rev-vdW-DF2 run on CH3CHOH on Cl-precovered Ir(111) (7.8 Cl/nm²), 1.03 nm² of surface per periodic cell (remark: this method missed its lab check on clean surfaces; the search may have missed a lower arrangement of the layer) finished: formation energy referenced to gas-phase CH4, H2O and H2 = 1.89 eV, change in E_ads with respect to the pristine surface (positive = less strongly bound) = 0.76 eV
r2SCAN+rVV10//rev-vdW-DF2 run on CH3NC(CH3)NCH adsorbed on Al-terminated NiAl(100) (remark: the same calculation in rev-vdW-DF2 missed its lab check) finished: formation energy referenced to gas-phase CH4, NH3 and H2 = 3.48 eV
RPBE//rev-vdW-DF2 run on Rh(chd) adsorbed on Rh(100), chd: 1,3-cyclohexadiene (remark: the same calculation in rev-vdW-DF2 missed its lab check) finished: formation energy E_f with respect to solid rhodium and gaseous CH4 and H2 = 6.91 eV
HSE06 run on interstitial H atom close to the interface between SiO2 and 4H-SiC(11-20), 2.2 Å from interface 1 on the a-SiO2 side, q = +1: 1 O neighbours, q = -1: 1 O neighbours, E_F = E_VBM(4H-SiC), H2 molecule as reference (remark: one site in one model; the defect moves or rebonds away from this site; the H stays a proton, with its electrons on the stack's own atoms; not checked against measurements) finished: formation energy, charge state 0 = -0.37 eV
r2SCAN+rVV10//rev-vdW-DF2 run on [CH3][N]1[Si]2[N]([CH3])[C]12[CH3] adsorbed on Ni/Si-terminated NiSi(010) (axes b < a < c) (remark: the same calculation in rev-vdW-DF2 missed its lab check) finished: formation energy relative to CH4(g), NH3(g), SiH4(g) and H2(g) = 3.07 eV
HSE06 (relaxed in HSE06) run on interstitial O in amorphous Ga-Zn oxide (Ga:Zn = 1:2), at a site where it rests at charge 0 as a peroxide ion, with O bonded to Zn at 1.97 Å, Zn at 2.04 Å, Zn at 2.20 Å, and O bonded to Zn at 2.01 Å, Ga at 2.20 Å, Zn at 2.50 Å, Fermi level at the conduction band minimum, against ½O2 (remark: a learned potential made the glass; not checked against measurements, and a related check on crystals missed; one site in one model) finished: formation energy of the defect in the -2 charge state = -1.81 eV
HSE06 run on oxygen vacancy in amorphous mixed In–Ga oxide, metal ratio In:Ga = 1:2, average over 6 sites with 2 In + 1 Ga around the O site, E_F at the CBM, relative to ½O2 (remark: a learned potential made the glass; not checked against measurements) finished: formation energy of the defect in the +2 charge state = 3.85 eV
RPBE//rev-vdW-DF2 run on SiFN(CH3)2/HfSi(210) (Si termination, lattice parameters b < c < a) (remark: the same calculation in rev-vdW-DF2 missed its lab check) finished: formation energy with gas-phase CH4, NH3, SiH4, HF and H2 molecules as reference = 0.55 eV
HISS run on nitrogen on the oxygen site near the interface of a-Al2O3 on a-InGaZnO4, 5.2 Å into the amorphous Al2O3 from interface 2, at a site bonded to 3 Al, Fermi level at the VBM of amorphous InGaZnO4, against N2 molecules and O2 molecules (remark: one site in one model; not checked against measurements) finished: formation energy, charge state 0 = 5.85 eV, formation energy, charge state -1 = 9.16 eV
r2SCAN run on interstitial O near the interface of amorphous Al2O3 on amorphous SiO2, 5.5 Å into the amorphous Al2O3 from interface 2, bonded to 1 O at charge +2, bonded to 2 Al at charge -2, Fermi level at the VBM of amorphous Al2O3, against O2 molecules (remark: one site in one model; the defect moves or rebonds away from this site; its depth differs with its charge; not checked against measurements) finished: formation energy, charge state -1 = 1.98 eV